Computed values

Within DFT-PBEsol, HgZn4Se3STe [Pm] is found to have a mean distance from Se to its 4 nearest neighbours of 2.473 Å and a mean distance from S to its 4 nearest neighbours of 2.397 Å.
CdHgSeTe₃Zn₂ [Cm] was studied in DFT-HSE06, where its mean distance from Se to its 4 nearest neighbours equals 2.598 Å and its mean distance from Te to its 4 nearest neighbours equals 2.746 Å.